DFT results

formula & symmetry & system & functional & remark & result \\
\hline
CoSi2 & Fm-3m & Ga on Si's site & r2SCAN & - & partial charge on gallium from Bader analysis 0.49 e; μ(Ga) 0 Bohr magnetons; defect relaxation volume 3.3 Å3; d_min(Ga-Co) 2.37 Å; d_min(Ga-Si) 2.67 Å \\
wurtzite GaN & P63mc & S on N's site next to Zn on Ga's site, charge 0, atom: Ga with 3 N at 1.92 Å and 1 S at 2.23 Å, 2.2 Å from the defect & r2SCAN & - & ground-state q_Bader(Ga) 1.54 e; change in Ga Bader charge relative to the perfect crystal -0.07 e \\
hydroxylated α-Al2O3(0001), with 15.3 bridging OH per nm² & - & Ga atom (bonded to 3 Br, and to O of the surface) of intact adsorbed GaBr3, coverage 0.73 per nm² & r2SCAN on r2SCAN+rVV10 geometries & - & Bader atomic charge q(Ga) in the electronic ground state 1.50 e; QTAIM charge of Ga in the presence of the core hole, including the hole's charge 1.72 e; screening electrons gained by the adsorbate with the core hole (Bader count, which overstates charge transfer) 0.19 \\
added Ga atom in a-La₂O₃ & - & charge +3, mean over cells & r2SCAN & a learned potential made the glass & Bader charge on the gallium (Ga) atom before migration 1.85 e; total magnetization at the starting point of the migration path 0.0 Bohr magnetons; NN distance of Ga (initial state, IS, of the migration path) 1.83 Å; elastic strain energy of the glass network at the start of migration 4.83 eV \\
zinc-blende GaP & - & S substituting for P paired with N substituting for P, charge +1, atom: Ga with 1 N at 2.02 Å, 2 P at 2.37 Å and 1 S at 2.52 Å, 2.0 Å from the defect & r2SCAN & - & ground-state q_Bader(Ga) 1.04 e; change in Ga Bader charge relative to the perfect crystal 0.24 e \\
substitutional gallium on an tungsten site in a-Ru₄₆W₂₈N₂₆ & - & mean over sites & r2SCAN & a learned potential made the glass & atoms-in-molecules (AIM) charge on Ga 0.78 e; QTAIM atomic volume of Ga 11.7 Å3; Ga magmom 0 Bohr magnetons; distance from Ga to its nearest neighbor 2.05 Å \\
Ti2CN & I41/amd & Ga on N's site, an ordered alloy & r2SCAN & - & partial charge on gallium from Bader analysis -0.84 e; μ(Ga) 0 Bohr magnetons; defect relaxation volume 13.2 Å3; d_min(Ga-Ti) 2.33 Å \\
zinc-blende GaSb & F-43m & vacancy of Ga next to interstitial H, charge -2, atom: Ga with 4 Sb at 2.63 to 2.69 Å, 4.2 Å from the defect & r2SCAN & - & ground-state q_Bader(Ga) 0.28 e; change in Ga Bader charge relative to the perfect crystal -0.03 e \\
zinc-blende GaAs & F-43m & Rh on Ga's site, charge +2, atom: Ga with 4 As at 2.44 to 2.52 Å, 4.0 Å from the defect & r2SCAN & - & ground-state q_Bader(Ga) 0.65 e; change in Ga Bader charge relative to the perfect crystal -0.02 e \\
TaB2 & P6/mmm & Ga on Ta's site & r2SCAN & - & partial charge on gallium from Bader analysis 1.10 e; μ(Ga) 0 Bohr magnetons; defect relaxation volume 0.8 Å3; d_min(Ga-B) 2.42 Å; d_min(Ga-Ta) 3.09 Å \\
CuAu-type In₀.₅Ga₀.₅As & - & As vacancy paired with Te substituting for As, In and Ga in alternate (001) planes (the real alloy is mostly random), charge 0 & r2SCAN & - & Bader charge of one Ga atom 4.0 Å from the defect center 0.66 e; Bader charge of one As atom 4.5 Å from the defect center -0.69 e; Bader charge of one In atom 4.6 Å from the defect center 0.69 e; Bader charge of one In atom 4.7 Å from the defect center 0.71 e; Bader charge of one Ga atom 4.7 Å from the defect center 0.65 e; Bader charge of one As atom 4.9 Å from the defect center -0.70 e \\
monoclinic ZrO₂ & - & Sr substituting for Zr paired with Ga substituting for Zr, charge -3, atom: Ga with 6 O at 1.87 to 2.24 Å, part of the defect & r2SCAN & - & ground-state q_Bader(Ga) 1.98 e \\
clean AlN(10-10) surface & - & Ga atom (in C4H10Ga; bonded to 2 C, and to 2 N and Al of the surface) of reacted GaEt3 (split into C4H10Ga (on Al and N) and C2H5 (on Al)), coverage 1.08 per nm² & r2SCAN on r2SCAN+rVV10 geometries & other products may be lower & Bader atomic charge q(Ga) in the electronic ground state 1.34 e; QTAIM charge of Ga in the presence of the core hole, including the hole's charge 1.59 e; screening electrons gained by the adsorbate with the core hole (Bader count, which overstates charge transfer) 0.34 \\
tantalum nitride Ta₅N₆ & P6₃/mcm, no. 193 & interstitial Ga diffusion & r2SCAN & - & QB(Ga, TS) from Bader charge analysis 1.22 e; transition-state gallium magnetic moment 0 Bohr magnetons; relaxation volume at the saddle point 16.4 Å3; nearest gallium-nitrogen distance at the transition state 1.89 Å \\
monoclinic Ga₂O₃ & - & Ga interstitial paired with Mg substituting for Ga, charge 0, on the Ga site with 6 O at 1.94 to 2.08 Å & r2SCAN & - & Bader charge of one Ga atom 1.3 Å from the defect center 1.21 e; Bader charge of one O atom 1.6 Å from the defect center -1.34 e; Bader charge of one O atom 1.7 Å from the defect center -1.33 e; Bader charge of one O atom 2.0 Å from the defect center -1.33 e; average Bader charge of 3 O atoms 2.7 Å from the defect center -1.36 e; Bader charge of one Ga atom 2.8 Å from the defect center 1.41 e \\